Computed values

r2SCAN+rVV10 gives Ge2BrF3 (P212121) a shear modulus G of 7 GPa and a tensile modulus of 17 GPa.

r2SCAN+U predicts that Cr2W2O9 (R-3c) has a shear modulus G of 128 GPa and a tensile modulus of 318 GPa.

r2SCAN+rVV10 gives Ba2C3 (Pnnm) a cell volume per atom of 20.3 Å³ per atom.

r2SCAN gives Ti7InAl2B8Sb (P3m1) an E_f of -0.80 eV/atom.